Q: What does BEEF-vdW give for NbRu3Co2Al4 (P4mm)?
A: The calculated band gap is 0.00 eV.

Task: estimate the DFT (r2SCAN) result for the neutral V_Sc defect (site 2 of 3) in Sc₂Se₃ (#163) (simulation box of 40 atoms).
Answer: mean outward shift of the defect site's first shell of neighbours 0.031 Å and largest shift of a host atom 0.239 Å

Q: What does hybrid DFT (HSE06) give for Ca₄GeTe₃S₂ (#1)?
A: The formation energy is -1.56 eV per atom.

Q: What does sX-LDA give for BaSn5Te6 (C2/m)?
A: The calculated band gap is 0.67 eV.

Task: estimate the DFT (PBEsol) result for the TaNb₄Ga₃(101) surface (#140) (t_film = 9.1 Å).
Answer: work function 4.21 eV

Q: What does hybrid DFT (HSE06) give for the neutral V_Pd defect in Y₂Pd₂Ga (#127) (30-atom cell, chemical potentials of the pure elements) (remark: doubtful: it includes the strain energy of another functional's geometry)?
A: The formation energy is 1.63 eV.

Q: What does DFT (r2SCAN) give for the neutral P_Sb defect (next to 4 Ga) in Ga₃AlP₂Sb₂ (#6) (simulation box of 32 atoms)?
A: The mean outward shift of the defect site's first shell of neighbours is -0.203 Å and the largest shift of a host atom is 0.211 Å.

Q: What does hybrid DFT (HSE06) give for the neutral V_Zn defect (5-fold site) in La₃ScZn₄ (#123) (32-atom cell, chemical potentials of the pure elements) (remark: doubtful: it includes the strain energy of another functional's geometry)?
A: The formation energy is 1.39 eV.

Task: estimate the DFT (r2SCAN) result for the (11-20) surface of ScInSe2 (R3m) (5.7 Å film).
Answer: surface energy 0.55 J/m²

Task: estimate the DFT (PBEsol) result for K₂HgTe₂ (#12).
Answer: volume 42.4 Å³ per atom

Q: What does r2SCAN+D3(BJ) give for Br substituting for S (site 2 of 3) in wurtzite-stannite Cu2ZnGeS4 (Pmn21) (1 in 16)?
A: The net spin moment of the cell is 1 μB and the largest spin moment on one atom is 0.206 μB.

Task: estimate the DFT (PBEsol) result for SbP5 (P21/m).
Answer: elastic Debye temperature 337.4 K

Task: estimate the OFR2 result for the TaAsO₅(100) surface (#85) (t_film = 16.6 Å).
Answer: calculated band gap 2.72 eV

Q: What does SOGGA give for the Sn_Cu defect (site 2 of 2) in famatinite Cu₃SbS₄ (1/12 substitution) (remark: doubtful: it includes the strain energy of another functional's geometry)?
A: The substitution energy is 0.98 eV.

Q: What does DFT (PBEsol) give for AuBe5-type UPt₅ (remark: doubtful)?
A: The magnetic moment is 0.00 μB per atom.

Task: estimate the BLYP result for CsRbPdH4 (P-4n2).
Answer: transverse speed of sound in a polycrystal 1.228 km/s and elastic Debye temperature 139.9 K

Task: estimate the rVV10 result for the Br_S defect (next to 3 Ti) in TiMoS₂Se₂ (#156) (1/8 substitution).
Answer: substitution energy -0.17 eV

Task: estimate the DFT (PBEsol) result for the Nb_Ta defect (site 2 of 4) in Ta₄WC₂N₃ (#156) (1/16 substitution).
Answer: substitution energy 0.04 eV

Task: estimate the AM05 result for InVO₄ (#63).
Answer: calculated widest gap near the Fermi level 3.226 eV and calculated gap between filled and empty levels 3.226 eV

Task: estimate the DFT (r2SCAN) result for a film with its surfaces parallel to the (110) planes of Hf₅In₃ (≈11-Å-thick layer, film plane {100} in the underlying cubic frame, outermost In exchanged for Ga).
Answer: work function 3.84 eV

Task: estimate the MACE-MPA-0 (machine-learned potential) result for In₄GaAs₅ (#119).
Answer: formation energy -0.26 eV per atom

Task: estimate the optB88-vdW result for the Ta_Sn defect (site 4 of 4) in Sn₄S₆SeTe (#156) (1/16 substitution).
Answer: density of states within about 0.4 eV of the Fermi level 0.186 states/eV per atom

Q: What does hybrid DFT (HSE06) give for the Ti₃Zn₂O(001) surface (#213) (t_film = 8.4 Å)?
A: The calculated band gap is 0.00 eV.

Task: estimate the DFT (r2SCAN) result for the PdTl₂F₆(110) surface (#225) (t_film = 12.1 Å).
Answer: surface energy 0.15 J/m²

Q: What does DFT (r2SCAN) give for the NbRuRhAl(110) surface (#99) (t_film = 4.2 Å)?
A: The density of states within about 0.2 eV of the Fermi level is 0.664 states/eV per atom.

Task: estimate the hybrid DFT (HSE06) result for the (11-20) surface of Ba2SnTe3 (P-3m1) (9.5 Å film).
Answer: calculated band gap 2.01 eV

Task: estimate the DFT (PBEsol) result for Nb₂RhAu₂ (#71).
Answer: formation energy -0.27 eV per atom

Q: What does GFN1-xTB (tight binding) give for the neutral V_Mo defect (next to 4 S and 2 Se) in TiMo₃S₇Se (#6) (simulation box of 24 atoms) (remark: doubtful: it relaxed to a cell whose proportions differ from the given one's by over 8%)?
A: The density of states within about 0.4 eV of the Fermi level is 0.592 states/eV per atom.

Task: estimate the DFT (r2SCAN) result for the (101) surface of La3Ag2Zn (P4/mmm) (10.6 Å film).
Answer: surface energy 1.06 J/m²

Q: What does TASK give for filled β-Mn-type Mo₃Pd₂N?
A: The density of states within about 0.4 eV of the Fermi level is 0.485 states/eV per atom.

Q: What does hybrid DFT (HSE06) give for KHg4Bi3 (P4/mmm)?
A: The density of states within about 0.4 eV of the Fermi level is 0.297 states/eV per atom.

Q: What does hybrid DFT (HSE06) give for Ca₆VS₇O (#107) (remark: doubtful: it includes the strain energy of another functional's geometry)?
A: The formation energy is -2.13 eV per atom.